DFT results

| crystal | symmetry | functional | result |
|---|---|---|---|
| Ni3RhIr | P-1 | r2SCAN meta-GGA | η of the EFG at Rh 0.23; electric field gradient V_zz at Ir 2.76 ×10²¹ V/m²; η of the EFG at Ir 0.33; magnitude of the Ir quadrupole coupling constant 54.5 MHz; highest-frequency Ir NQR line 27.7 MHz |
| VRhPt | Cmcm | r2SCAN meta-GGA | η of the EFG at Rh 0.34 |
| Sr4SnP | P4/mmm | r2SCAN meta-GGA | η of the EFG at Sr 0.65; electric field gradient V_zz at Sn 0.34 ×10²¹ V/m²; η of the EFG at Sn 0.15 |
| Ni14PdPt | Amm2 | r2SCAN meta-GGA | η of the EFG at Pd 0.23; electric field gradient V_zz at Pt -3.23 ×10²¹ V/m²; η of the EFG at Pt 0.42 |